Simulation summary

a vacancy of O in free-standing monolayer BiOCl; dielectric-dependent range-separated hybrid r2SCAN (remark: one charge is never the lowest in HSE06 (negative U); such values missed their lab check); charge-state transition level (+2/+1) referenced to the VBM: 3.16 eV; charge-state transition level (+2/+1) under the CBM: 1.77 eV; ε(+2/+1) − E_vac: -5.65 eV; charge-state transition level (+1/0) referenced to the VBM: 2.87 eV; charge-state transition level (+1/0) under the CBM: 2.06 eV; ε(+1/0) − E_vac: -5.93 eV
interstitial Ni atom in OSG (SiCOH) with two methyl groups per three Si atoms, average of the lowest-energy sites of the cells; DD-PBE0 on r2SCAN geometries (remark: not checked against measurements; the glass is a bond-switching model); charge-state transition level (+2/+1) referenced to the VBM: 3.88 eV; charge-state transition level (+1/-1) referenced to the VBM: 7.00 eV
o-hafnium dioxide (Pca2_1, no. 29), Si_Hf center; r2SCAN with HSE06 band edges (remark: the host's gap may be too narrow; the carriers probably lie mostly on the host's atoms); charge-state transition level (0/-1) referenced to the VBM: 4.76 eV; charge-state transition level (0/-1) under the CBM: 1.33 eV
hafnium(IV) silicate (HfSiO4) (I4_1/amd, no. 141), P_Si center, net magnetization 1 μB (q = 0), 0 μB (q = -1); HSE (remark: one charge is never the lowest (negative U); it has rearranged away from the named sites); charge-state transition level (0/-1) referenced to the VBM: 4.78 eV; charge-state transition level (0/-1) under the CBM: 2.46 eV
Pt_ad on free-standing ML 2H-MoS2; dielectric-dependent range-separated hybrid r2SCAN (remark: a charge is only barely stable; such values missed their lab check); charge-state transition level (0/-1) referenced to the VBM: 2.72 eV; charge-state transition level (0/-1) under the CBM: 0.03 eV; ε(0/-1) − E_vac: -3.94 eV
interstitial Mo atom in organosilicate glass (SiCOH) with 25% CH2 bridges, average of the lowest-energy sites of the cells; r2SCAN+rVV10 on r2SCAN geometries (remark: not checked against measurements; the glass is a bond-switching model; inside a band); charge-state transition level (+3/+2) referenced to the VBM: -0.67 eV
wurtzite gallium mononitride, Ca_Ga center, minimum-energy configuration at every charge state; DD-r2SCAN (remark: not checked against measurements); charge-state transition level (0/-1) referenced to the VBM: 0.80 eV; pressure coefficient of the (0/-1) transition level relative to the valence band maximum: -1 meV/GPa; pressure coefficient of E_C − ε(0/-1): 39 meV/GPa [lab value: GaN (P63mc): defect level above the valence band = 169 meV (for Ca, acceptor activation energy)]
beta-gallia (C2/m, no. 12), O_i-Ti_Ga associate, minimum-energy configuration at every charge state; HSE (remark: the pair may not be bound; not checked against measurements); charge-state transition level (+2/+1) referenced to the VBM: 0.72 eV; pressure coefficient of the (+2/+1) transition level relative to the valence band maximum: -8 meV/GPa; pressure coefficient of E_C − ε(+2/+1): 55 meV/GPa